Calculated properties

amorphous SiO2 surface bearing 4.1 OH groups per nm², reaction [C8H17O3P]H* + RuO4 → [C8H17O3P]ORuO2(OH)* at a full inhibitor layer of octylphosphonic acid (bound by OctPO3H2 + OH* → PC8H18O3* + H2O; 4.1 per nm²), less one molecule per cell,, 1.45 nm² supercell, gas pressure 10 Pa by transition-state theory on rev-vdW-DF2//r²SCAN+rVV10 (remark: not checked against measurements; an unconfirmed saddle; one patch of a glass that a learned potential made; the reference layer relaxed to a lower form; the slab has a lower form; with estimated vibrations) -> log10 of the net turnover frequency in s⁻¹ at 150 °C, neglecting competing reactions -8.2, log10 of the net turnover frequency in s⁻¹ at 250 °C, neglecting competing reactions -6.5, log10 of the net turnover frequency in s⁻¹ at 350 °C, neglecting competing reactions -6.2
amorphous Al2O3 surface bearing 7.2 OH groups per nm², reaction O-H* + AlMe2(OiPr) → O-AlMe(OiPr)* + CH4 (AlMe2(OiPr) = isopropoxodimethylaluminium), 1.11 nm² supercell, gas pressure 10 Pa by transition-state theory on r²SCAN+rVV10 (remark: this method missed its lab check on sticking probabilities; includes a surface proton's move; one patch of a glass that a learned potential made; the slab has a lower form; with estimated vibrations) -> log10 of the net turnover frequency in s⁻¹ at 150 °C, neglecting competing reactions 4.2, log10 of the net turnover frequency in s⁻¹ at 250 °C, neglecting competing reactions 4.3, log10 of the net turnover frequency in s⁻¹ at 350 °C, neglecting competing reactions 4.3, log10 of the net turnover frequency in s⁻¹ at 450 °C, neglecting competing reactions 4.3